DFT results

r²SCAN+rVV10 predicts that a free-standing (011) film of 8 cation layers cut from monoclinic (P21/c) HfO2 (at -1.5% biaxial strain, bare) (remark: not checked against measurements) has an in-plane stress along the cell's 5.01 Å edge (of the equally strained bulk crystal, positive if tensile) of -5.03 GPa, an in-plane stress perpendicular to the cell's 5.01 Å edge (of the equally strained bulk crystal, positive if tensile) of -5.71 GPa, an in-plane shear stress magnitude along the cell's 5.01 Å edge (of the equally strained bulk crystal) of 0.78 GPa, a surface stress along the cell's 5.01 Å edge (positive if tensile) of 0.03 N/m, a surface stress perpendicular to the cell's 5.01 Å edge (positive if tensile) of 5.28 N/m and a magnitude of the shear surface stress along the cell's 5.01 Å edge of 0.94 N/m.